Calculated properties

Mo/O/Mo sandwich with bcc (110) leads and an O coverage of 55.2 atoms/nm², listed from the bottom up, close-packed rows parallel by DFT-r2SCAN (remark: an idealized interface; a lower structure may exist) => mean net atomic charge of interlayer O (Bader analysis) -1.10 e, nearest-neighbor O-Mo distance (shortest) 1.77 Å
Cu-Cu contact between fcc (001) faces with interfacial O at 7 at/nm², listed from the bottom up, close-packed rows parallel by DFT-r2SCAN (remark: an idealized interface) => mean net atomic charge of interlayer O (Bader analysis) -1.13 e, nearest-neighbor O-Cu distance (shortest) 1.99 Å
W/O/W sandwich with bcc (110) leads and an O coverage of 28.2 atoms/nm², listed from the bottom up, close-packed rows parallel by DFT-r2SCAN (remark: an idealized interface; a lower structure may exist) => mean net atomic charge of interlayer O (Bader analysis) -1.08 e, nearest-neighbor O-W distance (shortest) 2.00 Å
junction of two C11b-phase MoSi₂(110) electrodes with interfacial O at an areal density of 28.2 atoms nm⁻², listed from the bottom up, close-packed rows parallel by DFT-r2SCAN (remark: an idealized interface; a lower structure may exist) => mean net atomic charge of interlayer O (Bader analysis) -1.65 e, nearest-neighbor O-Si distance (shortest) 1.58 Å, nearest-neighbor O-Mo distance (shortest) 1.85 Å
C40 VSi₂(0001)/O/C40 VSi₂(0001) junction with 2.8 O atoms/nm², listed from the bottom up, close-packed rows parallel by DFT-r2SCAN (remark: an idealized interface) => mean net atomic charge of interlayer O (Bader analysis) -1.68 e, nearest-neighbor O-Si distance (shortest) 1.70 Å, nearest-neighbor O-V distance (shortest) 1.98 Å
B20 CoSi(001)/O/B20 CoSi(001) junction with 7.8 O atoms/nm², listed from the bottom up, close-packed rows parallel by DFT-r2SCAN (remark: an idealized interface; a lower structure may exist) => mean net atomic charge of interlayer O (Bader analysis) -1.66 e, nearest-neighbor O-Si distance (shortest) 1.63 Å, nearest-neighbor O-Co distance (shortest) 1.91 Å
bcc Mo(110) / 44.3 O atoms per nm² / bcc W(110) junction, listed from the bottom up, strained by up to 0.3%, close-packed rows parallel by DFT-r2SCAN (remark: an idealized interface; a lower structure may exist) => mean net atomic charge of interlayer O (Bader analysis) -1.13 e, nearest-neighbor O-Mo distance (shortest) 1.82 Å, nearest-neighbor O-W distance (shortest) 2.00 Å
contact between two (001) faces of C54-phase TiSi₂ with 28.8 interfacial oxygen atoms per square nanometer, listed from the bottom up, close-packed rows parallel, with a the shortest axis and c the longest by DFT-r2SCAN (remark: an idealized interface; a lower structure may exist) => mean net atomic charge of interlayer O (Bader analysis) -1.58 e, nearest-neighbor O-Si distance (shortest) 1.59 Å, nearest-neighbor O-Ti distance (shortest) 1.86 Å
the C11b WSi2(110) / 2.8 O atoms per nm² / C11b WSi2(110) junction, listed from the bottom up, close-packed rows parallel by DFT-r2SCAN (remark: an idealized interface; a lower structure may exist) => mean net atomic charge of interlayer O (Bader analysis) -1.60 e, nearest-neighbor O-Si distance (shortest) 1.69 Å, nearest-neighbor O-W distance (shortest) 2.20 Å
hcp Ru(0001)/3.5 O atoms per nm²/hcp Ru(0001) junction, listed from the bottom up, close-packed rows parallel by DFT-r2SCAN (remark: an idealized interface) => mean net atomic charge of interlayer O (Bader analysis) -0.87 e, nearest-neighbor O-Ru distance (shortest) 1.94 Å
C49 ZrSi₂(001)/O/C49 ZrSi₂(001) junction with 2.4 O atoms/nm², listed from the bottom up, close-packed rows parallel by DFT-r2SCAN (remark: an idealized interface) => mean net atomic charge of interlayer O (Bader analysis) -1.64 e, nearest-neighbor O-Si distance (shortest) 1.63 Å, nearest-neighbor O-Zr distance (shortest) 2.10 Å
O at 3.5 atoms per nm² sandwiched by MnP-type NiSi(010) on either side, listed from the bottom up, close-packed rows parallel by DFT-r2SCAN (remark: an idealized interface; a lower structure may exist) => mean net atomic charge of interlayer O (Bader analysis) -1.71 e, nearest-neighbor O-Si distance (shortest) 1.65 Å, nearest-neighbor O-Ni distance (shortest) 2.88 Å